First-principles data

triclinic Sc3GaO6 (scandium gallium oxide) in P1 by DFT-r2SCAN => shear modulus 81 GPa, Young's modulus 213 GPa
tetragonal Mg-Zr-Cu compound MgZr2Cu in P4/mmm by DFT-r2SCAN => maximum local magnetic moment 0.50 μB, saturation magnetization 0.00 T, Fermi-level spin polarization magnitude 0.00 %, magnetic energy difference ΔE = E_other − EFM (lowest-energy other order) -12 meV per magnetic atom
monoclinic LiScBr4 (lithium scandium bromide) in P2/m by r²SCAN+rVV10 => net spin moment 0.0 μB/atom
orthorhombic MnCoAs (manganese cobalt arsenide) in Pnma, (100) surface by DFT-r2SCAN => work function φ 3.7 eV
wurtzite ZnO in P63mc by DFT-r2SCAN => ionisation energy of a hydrogen-like donor 35.6 meV, donor Bohr radius 21.9 Å, static dielectric constant for point-charge screening 9.2
orthorhombic Y2TeSe2(101) slab in Pnma by r²SCAN+rVV10 => surface formation energy 0.6 J m⁻²
Tb2NiRh2 in Cmce by DFT-r2SCAN => shear modulus 34 GPa, Young's modulus 92 GPa
tetragonal ordered Cd0.2Zn0.8Se(310) slab in I-4 by r²SCAN+rVV10 => surface formation energy 0.7 J m⁻²
monoclinic Ti4Ta2C5 (titanium tantalum carbide) in C2/m, interstitial F by DFT-r2SCAN => binding energy Eb of one inserted F atom 3.78 eV, volume change on inserting one F atom 4.1 Å³, change in total magnetic moment of the cell on adding one F atom 0.00 μB
tetragonal Sc-Cu compound ScCu2(112) slab in I4/mmm by DFT-r2SCAN => surface formation energy 1.5 J m⁻²
trigonal Hf-V-Ag-Sn compound Hf20VAg3Sn12 in P-31m by DFT-r2SCAN => net spin moment 0.0 μB/atom
In4GeS4 in Pa-3, N on Ge's site by the study of a defect (r²SCAN, along one configuration coordinate) => FWHM of the defect emission band at room temperature 0.25 eV, defect Huang-Rhys factor S 5.7